Simulation summary

Task: estimate the r²SCAN result for a scheelite-type WPbO4(0 0 1) slab.
Answer: E_ads(H2O) -0.64 eV